DFT results

optB88-vdW predicts that a neutral Co vacancy (site 1 of 4) in WCo4NiSi9 (space group R3m) (45-atom cell, from the pure elements) (remark: doubtful: it includes the strain energy of another functional's geometry) has an E_f of 2.1 eV. r²SCAN predicts that a neutral Ni vacancy (next to 4 In and 8 Ni) in TaNi6In (space group P4/mmm) (32-atom cell, from the pure elements) has an E_f of 0.9 eV. GGA-PBEsol gives the V_In× defect in Ag2BaInSe4 (space group I-42m, No. 121) (32-atom cell, from the pure elements) an E_f of 3.6 eV. GGA-PBEsol predicts that the Cu_Ni× defect in Cu4Ni (space group I4/mmm, No. 139) (25-atom cell, Ni-rich) has an E_f of -0.1 eV. PET-OMAD-S (machine-learned potential) predicts that the Au_Ca× defect in Au2CaMg2 (space group P4/mmm, No. 123) (30-atom cell, from the pure elements) (remark: doubtful: the cell's symmetry or starting geometry may have kept it from a lower structure) has an E_f of 2.6 eV. r²SCAN predicts that a neutral Cu interstitial in MgTe (space group P42/mnm) (32-atom cell, Mg-rich) has an E_f of 2.5 eV. r²SCAN predicts that the V_Al× defect (site 3 of 4) in Al5Sr2Zn3 (space group P-4m2, No. 115) (30-atom cell, from the pure elements) has an E_f of 1.4 eV. r²SCAN predicts that the V_O× defect (site 7 of 8) in CaFe4La3O12 (space group Pm, No. 6) (40-atom cell, from the pure elements) has an E_f of 3.5 eV. r2SCAN+D3(BJ) gives the V_Ga× defect (site 3 of 6) in Ga8N7P (space group Cm, No. 8) (32-atom cell, from the pure elements) an E_f of 4.1 eV. r²SCAN gives the V_La× defect in La2LiMoO6 (space group P21/c, No. 14) (40-atom cell, from the pure elements) an E_f of 5.5 eV. r²SCAN predicts that a neutral La vacancy (next to 3 Pd and 4 Zn) in La2PdZn (space group P21/m) (32-atom cell, from the pure elements) has an E_f of 2.2 eV. r²SCAN gives the Hf_Pt× defect (site 2 of 3) in Ca2Ga3HfPt4 (space group P-4m2, No. 115) (30-atom cell, from the pure elements) an E_f of 1.8 eV. MACE-MPA-0 (machine-learned potential) predicts that a neutral O interstitial in In2GaP3 (space group Pmn21) (24-atom cell, from the pure elements) has an E_f of -1.6 eV. HSE06 predicts that a neutral O vacancy (site 2 of 4) in CaMnGe2O7 (space group C2) (33-atom cell, from the pure elements) has an E_f of 2.6 eV. PET-OMat-S+D3(BJ) (machine-learned potential) predicts that a neutral Al vacancy in AlB6N7 (space group C2) (56-atom cell, from the pure elements) has an E_f of 7.0 eV. r2SCAN+rVV10 gives the V_Zn× defect in Ni5Sc4Zn (space group P4/mmm, No. 123) (40-atom cell, from the pure elements) an E_f of 1.9 eV. r²SCAN predicts that the V_Ba× defect in BaP2Rh2 (space group I4/mmm, No. 139) (25-atom cell, from the pure elements) has an E_f of 2.4 eV. PET-OMat-S (machine-learned potential) gives the Ni_Pd× defect in IrNi2PdSi2 (space group P4mm, No. 99) (24-atom cell, from the pure elements) an E_f of 0.5 eV. HSE06 predicts that the V_H× defect in BiHSrZn (space group P3m1, No. 156) (36-atom cell, from the pure elements) (remark: doubtful: it includes the strain energy of another functional's geometry) has an E_f of 0.9 eV. GGA-PBEsol gives the V_In× defect (site 2 of 2) in In2N8Sc3Y3 (space group Pm, No. 6) (32-atom cell, from the pure elements) (remark: doubtful) an E_f of 5.2 eV. vdW-DF gives a neutral Si vacancy (site 2 of 4) in SnSi7Ge8 (space group P-42m) (32-atom cell, from the pure elements) (remark: doubtful: it includes the strain energy of another functional's geometry) an E_f of 2.4 eV. MACE-MPA-0 (machine-learned potential) predicts that the V_Zn× defect (site 1 of 2) in CdTe4Zn3 (space group P-4m2, No. 115) (32-atom cell, from the pure elements) has an E_f of 1.6 eV. r²SCAN gives a neutral Al vacancy (site 1 of 4) in In2Al4P5Sb (space group P3m1) (36-atom cell, from the pure elements) an E_f of 2.2 eV. GGA-PBEsol predicts that a neutral Hf vacancy (14-fold site) in Hf2Zr2O (space group P4/mmm) (40-atom cell, from the pure elements) (remark: doubtful) has an E_f of 2.4 eV.